| compound | symmetry | case | functional | remark | result |
|---|---|---|---|---|---|
| Li_i in a-Si:H ([H] = 10 at.%) | - | q = +1, mean over supercells | r2SCAN+rVV10 on r2SCAN geometries | not checked against measurements; a learned potential made the glass; a saddle is unconfirmed | barrier to migrate 10 Å from its lowest site 0.84 eV |
| orthorhombic silicon carbodiimide nitride (Si$_{2}$CN$_{4}$) | Aea2 | Na$_{C}$ | DFT-HSE06 | this charge state isn't settled | distance from the Na atom to its nearest neighbour, N (charge 0) 2.25 Å; displacement of the Na atom from the lattice site (charge 0) 2.50 Å; distance from the Na atom to its nearest neighbour, N (charge -1) 2.27 Å; displacement of the Na atom from the lattice site (charge -1) 2.15 Å; distance from the Na atom to its nearest neighbour, N (charge -3) 2.29 Å; displacement of the Na atom from the lattice site (charge -3) 2.21 Å |
| the reaction Al(Cp)* → Al* + (Cp)* on Al-terminated θ-CuAl2(001) precovered with 10.9 Al per nm² | - | 1.46 nm² cell | harmonic transition-state theory on rev-vdW-DF2 | this method missed its lab check on clean surfaces' barriers | log10 of the reaction probability per collision from the gas (300 °C) 0.0 |
| GaMe3 adsorbed on bare TiN(111), ending in Ti | - | coverage 1.08 × 10¹⁴ cm⁻², molecular state | vdW-DF2 | the same calculation in r2SCAN+rVV10 missed its lab check; at best metastable, as a reacted form is lower in r2SCAN+rVV10 | adsorption energy (negative if bound) -1.33 eV |
| Ru | P63/mmc | step along [-12-10] (that of faces tilted towards (0001)) on the (10-11) surface, unreconstructed, terrace ending in a close pair of planes, one layer high, from the vicinal (20-23) surface with terraces 10.8 Å wide, second lowest-energy edge termination in PBEsol, whose least coordinated atom is Ru with 7 neighbours | LDA on rescaled PBEsol geometries | the same calculation in r2SCAN+rVV10 missed its lab check; depends on the convention for the terraces' area, here their perpendicular projection | step formation energy per period 504 meV; step formation energy per length 188.5 meV/Å |
| low-density amorphous InGaZnO$_{4}$ (5.53 g/cm³) | - | O atom (bonded to 1 In, 1 Ga and 2 Zn; 2.88 Å from the defect) at an O vacancy holding one H (charge -1; as H on metal; the missing O was bonded to 2 In and 1 Ga; nearest metals In at 1.4 Å, In at 2.1 Å, Ga at 2.7 Å, Ga at 3.2 Å and Zn at 3.2 Å) | LAK on r2SCAN geometries | such values missed their lab check; a learned potential made the glass; it may ionize in a larger cell; metals trap two of the electrons, and in HSE06 such forms are almost never as stable as charge +1 | quadrupole coupling C_Q of ¹⁷O -2.00 MHz |
| β-Si3N4(0001) with 6.0 NH2 and 6.0 NH per nm² | - | band of the symmetric N-H stretch of weakly hydrogen-bonded NH2 bonded to Si (7 modes per cell) at the reacting site before the step N-H* + MoF6 → N-MoF5* + HF, 1.5 nm² cell | r2SCAN+rVV10 | - | mean length of the stretching bonds 1.011 Å; Cartesian force constant between the bond's two atoms (along the bond) 41.8 eV/Å²; hydrogen-bond length from H to N 2.24 Å |
| amorphous SiO2 with 4.1 OH per nm² | - | reaction O-H* + MoCl5 → O-MoCl4* + HCl at a full inhibitor layer of butyltrihydroxysilane (bound by Si(nBu)(OH)3 + H* → SiC4H11O2* + H2O; 2.8 per nm²), less one molecule per cell,, 1.45 nm² cell, gas at 10 Pa | transition-state theory on r2SCAN+rVV10 | not checked against measurements; one patch of a glass that a learned potential made; the slab has a lower form; with estimated vibrations | log10 of the prefactor of the reaction from the adsorbed state in s⁻¹ (400 °C) 13.2; log10 of the rate constant of the reaction from the adsorbed state in s⁻¹ (400 °C) 3.5 |
| e + AlF(NH$_{2}$) → F + Al(NH$_{2}$)+ + 2e (dissociative ionization, gas phase) | - | - | B2GP-PLYP-D3(BJ)//ωB97X-D3(BJ) | not checked against measurements | thermochemical threshold energy at 0 K 13.28 eV |
| diamond cubic elemental silicon | Fd$\bar{3}$m | V$_{Si}$-O$_{i}$ complex, total magnetization (μB): 1 for q = +1, 0 for q = 0 | HISS | a lower electronic state was found; such values missed their lab check | vertical emission energy if radiative (electron capture at charge +1) 0.70 eV; vertical photoionization energy (hole release from charge +1) 0.72 eV |
| Mo(CH3NCH2)(N(CH3)2)3 adsorbed on Si-terminated hexagonal MoSi2(10-11) | - | - | RPBE//rev-vdW-DF2 | the same calculation in rev-vdW-DF2 missed its lab check; some starts fell apart, so it may be short-lived | formation energy (against Mo(s), CH4(g), NH3(g) and H2(g)) 11.26 eV |
| the reaction Al(CH3CH(CH2)CH3)3F* → Al(CH3CH(CH2)CH3)2F* + CH3CH(CH2)CH3* on Al/Rh-terminated RhAl(110) | - | - | r2SCAN+rVV10//rev-vdW-DF2 | the same calculation in rev-vdW-DF2 missed its lab check | activation barrier from the adsorbed reactant 0.73 eV |
| amorphous 4:1:1 indium-gallium-zinc oxide | - | Ga atom (bonded to 4 O; 2.84 Å from the defect) at interstitial H (charge -1; as a hydroxyl; nearest metals In at 2.6 Å, In at 2.6 Å, Zn at 2.7 Å, In at 2.8 Å and In at 2.8 Å) | HSE06 on r2SCAN geometries | such values missed their lab check; a learned potential made the glass; metals trap two of the electrons, and in HSE06 such forms are almost never as stable as charge +1 | quadrupole coupling C_Q of ⁷¹Ga 10.9 MHz |
| an isolated pair of neutral F and I atoms | - | lowest electronic state found, classical scattering by the repulsive part of the potential, by centre-of-mass energy | scalar-relativistic ωB97M-V | not checked against measurements | momentum-transfer cross section (at 100 eV) 3.25 Å²; momentum-transfer cross section (at 300 eV) 2.01 Å²; momentum-transfer cross section (at 1000 eV) 0.980 Å²; momentum-transfer cross section (at 3000 eV) 0.455 Å² |
| amorphous 3:1:2 indium-gallium-zinc oxide | - | Zn atom (neighbours O at 1.94, 1.96 and 2.00 Å; H at 1.68 Å; nearest metal Zn at 3.06 Å; 1.68 Å from the defect) at an O vacancy holding one H (charge +1; as H on metal; the missing O was bonded to 3 In and 1 Zn; nearest metals Zn at 1.7 Å, In at 2.2 Å, In at 2.5 Å, In at 2.6 Å and In at 3.4 Å) | DFT-r2SCAN | not checked against measurements; a learned potential made the glass; includes a lasting rearrangement of the glass; without the cell's charged background, about 0.2 eV higher per unit of positive charge; with the core hole its sign may differ | initial-state Zn 1s binding-energy shift (relative to its element's mean in the defect-free film) 0.68 eV; initial-state Zn 1s binding-energy shift (relative to the same atom without the defect) 0.57 eV |
| the gas-phase dissociative ionization e⁻ + Co(allyl)(CO)3 → Co(allyl)(CO)2 + CO⁺ + 2 e⁻ | - | - | PBE0-D3(BJ)//ωB97X-D3(BJ) | not checked against measurements | thermochemical threshold energy at 0 K 15.03 eV |